| compound | system | theory | remark | result |
|---|---|---|---|---|
| β-phase Si$_{3}$N$_{4}$(0001), clean and reconstructed | recoil ejection of Si from the surface, PKA: Si with 4 Si–N bonds to the surface, depth from topmost atom: 0.61 Å, direction: outward normal, cell: 1.50 nm², temperature: 0 K | r²SCAN molecular dynamics | not checked against measurements | estimated asymptotic outward kinetic energy of Si for an initial recoil energy of 19.68 eV 0.70 eV; estimated asymptotic outward kinetic energy of Si for an initial recoil energy of 20.55 eV 2.83 eV |
| hydrogen-terminated silicon (111) surface (one H per topmost atom) after replacing 2.6 hydrogen atoms per square nanometer with iodine | recoil ejection of SiI from the surface, center-of-mass impulse on SiI along the outward normal, with its Si atom 2.48 Å below the highest atom and 3 Si-Si bonds to the substrate, cell area 1.15 nm², T = 0 K | r²SCAN molecular dynamics | not checked against measurements | estimated asymptotic outward kinetic energy of Si for an initial recoil energy of 29.13 eV 0.12 eV; estimated kinetic energy of outward center-of-mass motion of escaped SiI for a recoil of 34.33 eV 24.54 eV |